First-principles data

Formula, Symmetry, System, Functional, Result
La2Zr2BiPb, Imma, -, WC, density of states within about 0.4 eV of the Fermi energy 1.141 states/eV per atom
Ba3Hf3Sb5P, Cm, -, r2SCAN, density of states within about 0.4 eV of the Fermi energy 0.216 states/eV per atom; maximum zone-centre vibrational frequency of the computational cell 240.5 cm^-1; mixing energy relative to BaHfP2 and BaHfSb2 in the R-3m structure 17.18 meV atom⁻¹
Mo3Al2GaSb3, Fmm2, -, r2SCAN, density of states within about 0.4 eV of the Fermi energy 0.149 states/eV per atom; maximum zone-centre vibrational frequency of the computational cell 335.0 cm^-1; mixing energy relative to MoAlSb and MoGaSb in the I4mm structure 1.921 meV atom⁻¹
Pt4AlGa3Ge4, P-43m, [001] axis strained uniaxially by -1%, r2SCAN, density of states within about 0.4 eV of the Fermi energy 0.291 states/eV per atom; ΔE vs. the undeformed cell 0.259 meV atom⁻¹; uniaxial stress (tension positive) -0.502 GPa